| Crystal | Space group | System | Theory | Remark | Result |
|---|---|---|---|---|---|
| TlVO3 | Pbcm | (130) surface | r²SCAN+rVV10 | - | surface energy 0.43 J/m2 |
| trigonal TlNiTi$_2$S$_6$ | P$\bar{3}$1m, trigonal | - | r2SCAN meta-GGA | the magnetic order is undecided | largest atomic moment 0.80 μB; magnetisation 0.05 T; size of the spin polarisation at Fermi level 100 %; lead of parallel spins over the best other order 1 meV per magnetic atom |